DFT results

r2SCAN predicts that Sc on Si's site next to interstitial O in 4H-SiC [P63mc] (4H polytype, charge -1, Cs symmetry, local vibrational mode: the highest of 3, an asymmetric C-O-Si stretch) has a kinetic energy distribution (KED) fraction for the O atom in the defect of 0.58, a mode KE fraction on one C (1.41 Å from defect O) of 0.35, a mode KE fraction on one Si (1.61 Å from defect O) of 0.04 and an angle between the c axis and the displacement of the defect O atom of 80 deg.

r2SCAN predicts that the P<sub>N</sub>–N<sub>i</sub> pair in wurtzite gallium(III) nitride (charge +1, C1 symmetry, local vibrational mode: the 3rd highest of 6 found about its light atoms) (remark: may lie within the host's longitudinal optical band) has a kinetic energy distribution (KED) fraction for the N atom in the defect of 0.23, a fractional contribution to the kinetic energy of the mode from one nitrogen atom located 1.78 Å from the defect phosphorus of 0.23, a kinetic energy distribution (KED) fraction for the P atom in the defect of 0.08, a fractional contribution to the kinetic energy of the mode from one nitrogen atom located 1.74 Å from the defect phosphorus of 0.07, a fractional contribution to the mode kinetic energy from a N atom in the neighbourhood of the defect of 0.04 and an angle between the c axis and the displacement of the defect N atom of 39 deg.

r2SCAN predicts that the N<sub>O</sub>–H<sub>i</sub> pair in rhombohedral LAO [R-3c] (charge 0, C1 symmetry, local vibrational mode: the 2nd highest of 2, a bend or wag of H across its bond to N) has a kinetic energy distribution (KED) fraction for the H atom in the defect of 0.98 and an angle between the c axis and the displacement of the defect H atom of 56 deg.

r2SCAN gives the C<sub>O</sub>–Y<sub>Zr</sub> pair in ordered Hf<sub>0.5</sub>Zr<sub>0.5</sub>O<sub>2</sub> [Pc] (polar orthorhombic phase, Hf and Zr in alternate (001) planes, charge -1, at a 4-fold site of O, C1 symmetry, local vibrational mode: the only one, an asymmetric Hf-C-Zr stretch) a kinetic energy distribution (KED) fraction for the C atom in the defect of 0.84.

r2SCAN gives the B<sub>Mg</sub>–B<sub>Mg</sub> pair in MgO (magnesia) [Fm-3m] (charge +2, Ci symmetry, local vibrational mode: the 2nd highest of 8, shared by the defect's B and B) an E<sub>kin</sub>(atom)/E<sub>kin</sub>(mode) for the other of the two B atoms in the defect of 0.43, a KE(B)/KE(mode) for one of the defect's two B atoms of 0.31, a fractional contribution to the mode's kinetic energy from the larger contributor of 2 oxygen atoms 1.38 Å from the defect's boron of 0.11, a proportion of the vibrational mode's kinetic energy carried by an O neighbour 1.38 Å away from the B of the defect (lesser share of 2 such neighbours) of 0.08 and an angle between ⟨111⟩ and the displacement of the other of the two B atoms in the defect of 22 deg.

r2SCAN predicts that the Be<sub>In</sub>–Se<sub>P</sub> pair in zinc-blende indium(III) phosphide (charge 0, C3v symmetry, local vibrational mode: the 3rd highest of 4, in a phonon gap) (remark: less sure, as it changed much with one k-point) has a kinetic energy distribution (KED) fraction for the Be atom in the defect of 0.44, a maximum kinetic energy distribution (KED) fraction among the 3 phosphorus atoms 2.23 Å from the defect's beryllium of 0.18, a fraction of the mode's kinetic energy on a P atom 2.23 Å from the defect's Be atom (2nd largest fraction among 3 such atoms) of 0.11, a fraction of the mode's kinetic energy on a P atom 2.23 Å from the defect's Be atom (3rd largest fraction among 3 such atoms) of 0.07 and an angular deviation from ⟨111⟩ of the motion of the beryllium atom in the defect of 7 deg.

r2SCAN predicts that the N<sub>S</sub>–Se<sub>S</sub> pair in molybdenite (molybdenum disulphide) [P6<sub>3</sub>/mmc] (2H polytype, at the measured lattice, charge 0, C1 symmetry, local vibrational mode: the 3rd highest of 4) has a kinetic energy distribution (KED) fraction for the N atom in the defect of 0.93, a mode KE fraction on one Mo (2.00 Å from defect N) of 0.02, a mode KE fraction on one Mo (2.01 Å from defect N) of 0.02 and an angle between the c axis and the displacement of the defect N atom of 89 deg.

r2SCAN predicts that the W<sub>In</sub>–O<sub>i</sub> pair in c-indium(III) oxide (charge +1, C1 symmetry, local vibrational mode: the 3rd highest of 5, mostly of atoms other than the defect's O) has a squared amplitude of the normalized mass-weighted eigenvector on one O atom at a distance of 2.59 Å from the defect O of 0.30, a squared amplitude of the normalized mass-weighted eigenvector on one O atom at a distance of 2.51 Å from the defect O of 0.20, a squared amplitude of the normalized mass-weighted eigenvector on one O atom at a distance of 2.31 Å from the defect O of 0.18, a kinetic energy distribution (KED) fraction for the O atom in the defect of 0.06 and a squared amplitude of the normalized mass-weighted eigenvector on one O atom at a distance of 2.39 Å from the defect O of 0.03.

r2SCAN predicts that the P<sub>Te</sub>–V<sub>Te</sub> pair in zinc-blende ZnTe (charge +1, Cs symmetry, local vibrational mode: the highest of 4, mainly a stretch of Zn-P) has a kinetic energy distribution (KED) fraction for the P atom in the defect of 0.79, a mode KE fraction on one Zn (2.27 Å from defect P) of 0.16, a kinetic energy fraction of the mode localized on the larger contributor of the 2 Zn neighbors at 2.32 Å from the defect P of 0.02, a squared amplitude of the normalised mass-weighted eigenvector on a Zn atom 2.32 Å from the defect P, smaller of 2 such values of 0.02 and an angular deviation from ⟨100⟩ of the motion of the phosphorus atom in the defect of 21 deg.

r2SCAN gives the Hf<sub>Y</sub>–O<sub>i</sub> pair in cubic yttria (charge -1, C1 symmetry, local vibrational mode: the highest of 3, mainly a stretch of Hf-O) a kinetic energy distribution (KED) fraction for the O atom in the defect of 0.36, a squared amplitude of the normalized mass-weighted eigenvector on one O atom at a distance of 2.53 Å from the defect O of 0.26, a squared amplitude of the normalized mass-weighted eigenvector on one O atom at a distance of 2.58 Å from the defect O of 0.17, a squared amplitude of the normalized mass-weighted eigenvector on one O atom at a distance of 2.49 Å from the defect O of 0.06 and an angular deviation from ⟨111⟩ of the motion of the oxygen atom in the defect of 9 deg.

r2SCAN predicts that the In<sub>Sn</sub>–N<sub>O</sub> pair in rutile stannic oxide (charge +4, C1 symmetry, local vibrational mode: the 2nd highest of 4, mainly a stretch of O-N) has a kinetic energy distribution (KED) fraction for the N atom in the defect of 0.65, a fractional contribution to the kinetic energy of the mode from one oxygen atom located 1.28 Å from the defect nitrogen of 0.28, a fractional contribution to the kinetic energy of the mode from one oxygen atom located 1.26 Å from the defect nitrogen of 0.06 and an angle between the c axis and the displacement of the defect N atom of 38 deg.

r2SCAN gives the C<sub>As</sub>–Sn<sub>In</sub> pair in CuAu-I ordered In<sub>0.5</sub>Ga<sub>0.5</sub>As [P-4m2] (In and Ga in alternate (001) planes (the real alloy is mostly random), charge 0, Cs symmetry, local vibrational mode: the 3rd highest of 3, mainly a stretch of In-C) a kinetic energy distribution (KED) fraction for the C atom in the defect of 0.96, a fractional contribution to the kinetic energy of the mode from one indium atom located 2.28 Å from the defect carbon of 0.02 and an angle between the c axis and the displacement of the defect C atom of 55 deg.

r2SCAN predicts that N on O's site next to Ti on Zr's site in monoclinic ZrO2 [P21/c] (charge +4, at a 3-fold site of O, C1 symmetry, local vibrational mode: the 2nd highest of 2, an asymmetric O-N-O stretch) has a kinetic energy distribution (KED) fraction for the N atom in the defect of 0.61, a fractional contribution to the kinetic energy of the mode from one oxygen atom located 1.39 Å from the defect nitrogen of 0.23 and a fractional contribution to the kinetic energy of the mode from one oxygen atom located 1.34 Å from the defect nitrogen of 0.11.

r2SCAN gives the Al<sub>La</sub>–N<sub>O</sub> pair in hexagonal lanthana (charge +4, at a 4-fold site of O, C1 symmetry, local vibrational mode: the 5th highest of 6) a fractional contribution to the mode's kinetic energy from the larger contributor of 2 oxygen atoms 1.77 Å from the defect's aluminum of 0.35, a proportion of the vibrational mode's kinetic energy carried by an O neighbour 1.77 Å away from the Al of the defect (lesser share of 2 such neighbours) of 0.31, a fractional contribution to the kinetic energy of the mode from one oxygen atom located 1.75 Å from the defect aluminum of 0.15, a kinetic energy distribution (KED) fraction for the Al atom in the defect of 0.13 and a fractional contribution to the kinetic energy of the mode from one oxygen atom located 1.37 Å from the defect nitrogen of 0.02.

r2SCAN predicts that the C<sub>As</sub>–V<sub>As</sub> pair in ZB gallium(III) arsenide (charge +2, Cs symmetry, local vibrational mode: the 2nd highest of 3) has a kinetic energy distribution (KED) fraction for the C atom in the defect of 0.94, a kinetic energy fraction of the mode localized on the larger contributor of the 2 Ga neighbors at 2.05 Å from the defect C of 0.03, a squared amplitude of the normalised mass-weighted eigenvector on a Ga atom 2.05 Å from the defect C, smaller of 2 such values of 0.03 and an angular deviation from ⟨110⟩ of the motion of the carbon atom in the defect of 0 deg.

r2SCAN gives Be on Ga's site next to Te on Sb's site in zinc-blende GaSb [F-43m] (charge 0, C3v symmetry, local vibrational mode: the 2nd highest of 2) a kinetic energy distribution (KED) fraction for the Be atom in the defect of 0.95 and an angular deviation from ⟨111⟩ of the motion of the beryllium atom in the defect of 0 deg.

r2SCAN gives interstitial C in C [Fd-3m] (charge -2, Cs symmetry, local vibrational mode: the 3rd highest of 3 found about its light atoms) (remark: the structure may be metastable in r2SCAN) a kinetic energy distribution (KED) fraction for the C atom in the defect of 0.44, a fractional contribution to the mode kinetic energy from one C neighbor 1.44 Å from the defect's C of 0.20, a fractional contribution to the mode kinetic energy from one C neighbor 1.45 Å from the defect's C of 0.18 and an angular deviation from ⟨110⟩ of the motion of the carbon atom in the defect of 1 deg.

r2SCAN gives the N<sub>O</sub>–Si<sub>Hf</sub> pair in hafnon (hafnium orthosilicate) (charge 0, Cs symmetry, local vibrational mode: the highest of 3, mainly a stretch of Si-N, in a phonon gap) (remark: may depend on the cell's size and k-points) a fractional contribution to the kinetic energy of the mode from one oxygen atom located 1.86 Å from the defect silicon of 0.02 and an angle between the c axis and the displacement of the defect N atom of 53 deg.

r2SCAN gives the O<sub>As</sub>–O<sub>As</sub> pair in zinc-blende aluminum arsenide (charge +2, C2v symmetry, local vibrational mode: the 5th highest of 10 found about its light atoms) (remark: further local modes may be missing; may lie within the host's longitudinal optical band) a mode kinetic energy fraction on the 4th largest contributor of the 4 Al neighbours 1.94 Å from the defect's O of 0.06, a fractional contribution to the kinetic energy of the mode from one aluminum atom located 1.90 Å from the defect oxygen of 0.05, a modal KE fraction (nearby Al, 2nd highest value of 3) of 0.03 and a normalised kinetic energy distribution (KED) weight of the Al atom contributing 3rd most to the mode out of 3 nearby of 0.03.

r2SCAN gives the Mg<sub>Al</sub>–N<sub>O</sub> pair in α-aluminum oxide (charge +3, C1 symmetry, local vibrational mode: the 2nd highest of 2, an asymmetric O-N-O stretch) a kinetic energy distribution (KED) fraction for the N atom in the defect of 0.51, a fractional contribution to the kinetic energy of the mode from one oxygen atom located 1.37 Å from the defect nitrogen of 0.20, a fractional contribution to the kinetic energy of the mode from one oxygen atom located 1.36 Å from the defect nitrogen of 0.13 and an angle between the c axis and the displacement of the defect N atom of 82 deg.

r2SCAN predicts that the F<sub>i</sub>–H<sub>i</sub> pair in fluorite calcium fluoride (charge 0, C3v symmetry, local vibrational mode: the highest of 4, mainly a stretch of F-H) has a kinetic energy distribution (KED) fraction for the H atom in the defect of 0.94, a kinetic energy distribution (KED) fraction for the F atom in the defect of 0.06 and an angular deviation from ⟨111⟩ of the motion of the hydrogen atom in the defect of 1 deg.

r2SCAN gives the Na<sub>Cu</sub>–H<sub>i</sub> pair in Cu<sub>2</sub>O (copper(I) oxide) [Pn-3m] (charge +1, C1 symmetry, local vibrational mode: the 2nd highest of 6, a bend or wag of H across its bond to O) (remark: the structure may be metastable in r2SCAN) a kinetic energy distribution (KED) fraction for the H atom in the defect of 0.97 and an angular deviation from ⟨111⟩ of the motion of the hydrogen atom in the defect of 22 deg.

r2SCAN gives the Cd<sub>Ga</sub>–O<sub>P</sub> pair in zinc-blende gallium(III) phosphide [F-43m] (charge 0, C3v symmetry, local vibrational mode: the only one, in a phonon gap) a kinetic energy distribution (KED) fraction for the O atom in the defect of 0.77, a maximum kinetic energy distribution (KED) fraction among the 3 gallium atoms 2.07 Å from the defect's oxygen of 0.02, a fraction of the mode's kinetic energy on a Ga atom 2.07 Å from the defect's O atom (2nd largest fraction among 3 such atoms) of 0.02, a fraction of the mode's kinetic energy on a Ga atom 2.07 Å from the defect's O atom (3rd largest fraction among 3 such atoms) of 0.02 and an angular deviation from ⟨111⟩ of the motion of the oxygen atom in the defect of 0 deg.

r2SCAN gives the Al<sub>Zn</sub>–N<sub>Se</sub> pair in zinc-blende ZnSe [F-43m] (charge 0, C3v symmetry, local vibrational mode: the 3rd highest of 4) a fraction of the mode's kinetic energy on a Se atom 2.49 Å from the defect's Al atom (2nd largest fraction among 3 such atoms) of 0.03, a fraction of the mode's kinetic energy on a Se atom 2.49 Å from the defect's Al atom (3rd largest fraction among 3 such atoms) of 0.03 and an angular deviation from ⟨111⟩ of the motion of the aluminum atom in the defect of 0 deg.

r2SCAN predicts that the Ca<sub>Al</sub>–H<sub>i</sub> pair in wurtzite aluminum nitride [P6<sub>3</sub>mc] (charge +1, C1 symmetry, local vibrational mode: the highest of 3, mainly a stretch of N-H) has a kinetic energy distribution (KED) fraction for the H atom in the defect of 0.94, a fractional contribution to the kinetic energy of the mode from one nitrogen atom located 1.02 Å from the defect hydrogen of 0.06 and an angle between the c axis and the displacement of the defect H atom of 71 deg.

r2SCAN gives the V<sub>Cd</sub>–H<sub>i</sub> pair in zinc-blende cadmium telluride [F-43m] (charge +1, Cs symmetry, local vibrational mode: the 3rd highest of 3 found about its light atoms, a bend or wag of H across its bond to Te) a kinetic energy distribution (KED) fraction for the H atom in the defect of 0.98 and an angular deviation from ⟨111⟩ of the motion of the hydrogen atom in the defect of 22 deg.

r2SCAN gives the Nb<sub>W</sub>–O<sub>Se</sub> pair in 2H-tungsten diselenide [P6<sub>3</sub>/mmc] (2H polytype, at the measured lattice, charge -1, Cs symmetry, local vibrational mode: the highest of 5) a kinetic energy distribution (KED) fraction for the O atom in the defect of 0.93, a mode KE fraction on one Nb (2.11 Å from defect O) of 0.02, a kinetic energy fraction of the mode localized on the larger contributor of the 2 W neighbors at 2.06 Å from the defect O of 0.02, a squared amplitude of the normalised mass-weighted eigenvector on a W atom 2.06 Å from the defect O, smaller of 2 such values of 0.02 and an angle between the c axis and the displacement of the defect O atom of 12 deg.

r2SCAN predicts that N on Ge's site next to interstitial O in diamond-cubic Ge [Fd-3m] (at the measured lattice, charge 0, C1 symmetry, local vibrational mode: the 3rd highest of 4) (remark: the cell may be too small) has a kinetic energy distribution (KED) fraction for the N atom in the defect of 0.90, a mode KE fraction on one Ge (1.76 Å from defect O) of 0.05, a mode KE fraction on one Ge (1.99 Å from defect N) of 0.02, a mode KE fraction on one Ge (1.93 Å from defect N) of 0.02 and an angular deviation from ⟨110⟩ of the motion of the nitrogen atom in the defect of 25 deg.

r2SCAN gives the Ga<sub>Ti</sub>–H<sub>i</sub> pair in rutile titania (charge 0, C1 symmetry, local vibrational mode: the highest of 2, mainly a stretch of O-H) (remark: the perfect host has unstable modes in r2SCAN) a kinetic energy distribution (KED) fraction for the H atom in the defect of 0.94, a fractional contribution to the kinetic energy of the mode from one oxygen atom located 0.98 Å from the defect hydrogen of 0.06 and an angle between the c axis and the displacement of the defect H atom of 89 deg.

r2SCAN gives the V<sub>Zr</sub>–H<sub>i</sub> pair in zircon (ZrSiO<sub>4</sub>) (charge -1, C1 symmetry, local vibrational mode: the highest of 3, mainly a stretch of O-H) a kinetic energy distribution (KED) fraction for the H atom in the defect of 0.94, a fractional contribution to the kinetic energy of the mode from one oxygen atom located 0.98 Å from the defect hydrogen of 0.06 and an angle between the c axis and the displacement of the defect H atom of 85 deg.

r2SCAN gives the H<sub>i</sub>–H<sub>i</sub> pair in BN (boron nitride) [F-43m] (charge 0, C3v symmetry, local vibrational mode: the 2nd highest of 3, mainly a stretch of B-H) an E<sub>kin</sub>(atom)/E<sub>kin</sub>(mode) for the defect H nearest to B of 0.93, a mode KE fraction on one B (1.09 Å from defect H) of 0.06 and a tilt of the mode eigenvector away from a ⟨111⟩ direction at the defect H closest to B of 0 deg.

r2SCAN predicts that a vacancy of O next to interstitial H in alpha-SnO [P4/nmm] (charge +1, Cs but nearly D2d symmetry, local vibrational mode: the highest of 3) (remark: the H fills the vacancy) has a kinetic energy distribution (KED) fraction for the H atom in the defect of 0.94, a fractional contribution to the kinetic energy of the mode from one oxygen atom located 2.61 Å from the defect hydrogen of 0.02, a fractional contribution to the kinetic energy of the mode from one oxygen atom located 2.62 Å from the defect hydrogen of 0.02 and an angle between the c axis and the displacement of the defect H atom of 87 deg.